With HSE, we obtain for ZnPbSe2 in P4/mmm, No. 123 an electronic DOS in a window of about ±0.4 eV centered on the Fermi energy of 0.167 states/eV per atom, an isotropic shear modulus μ (Hill approximation) of 28.25 GPa, a Hill-averaged Young's modulus of 72.66 GPa, a mixing enthalpy with respect to Fm-3m PbSe and Fm-3m ZnSe of 174.7 meV/atom, a VRH Poisson's ratio of 0.286 and a longitudinal sound velocity v_l (polycrystalline) of 3.601 km/s.
With HSE, we obtain for FeAl2B2 in P4/mbm, No. 127 an electronic DOS in a window of about ±0.4 eV centered on the Fermi energy of 0.230 states/eV per atom, an electron spin polarization in an energy window around E_F of -40.34 % and a highest spin magnetic moment among all atomic sites of 1.597 μ_B.
With BEEF-vdW, we obtain for Mo3Se3I in R-3, No. 148 an electronic DOS in a window of about ±0.4 eV centered on the Fermi energy of 0.508 states/eV per atom.
With r²SCAN, we obtain for Ru incorporated on the Si sublattice (Ru_Si) in D88 Ti5Si3 (1 in 12) an electronic DOS in a window of about ±0.4 eV centered on the Fermi energy of 0.736 states/eV per atom.
Calculations on ordered Sr2PtCd3Al3.5Ga0.5 in I-42m, No. 121 with r²SCAN+SOC (remark: doubtful) yield an electronic DOS in a window of about ±0.4 eV centered on the Fermi energy of 0.404 states/eV per atom.
With vdW-DF3-opt1, we obtain for a neutral N vacancy defect (Vac_N) (site 1 of 3) in HfNb5C3N3 in P3m1, No. 156 (48-atom cell) an electronic DOS in a window of about ±0.4 eV centered on the Fermi energy of 0.401 states/eV per atom.
Calculations on Al incorporated on the Ge sublattice (Al_Ge) (next to 6 Fe and 3 Ta) in TaFeGe in P-62m, No. 189 (11.1% Al) with GGA-PBEsol yield an electronic DOS in a window of about ±0.4 eV centered on the Fermi energy of 0.594 states/eV per atom, an electron spin polarization in an energy window around E_F of -6.84 %, a total magnetization of the cell of 12.2 μ_B and a highest spin magnetic moment among all atomic sites of 1.377 μ_B.
With HISS, we obtain for Hf incorporated on the Nb sublattice (Hf_Nb) (next to 2 C and 4 N) in TiNb3C2N2 in I4/mmm, No. 139 (1 in 12) an electronic DOS in a window of about ±0.4 eV centered on the Fermi energy of 0.300 states/eV per atom.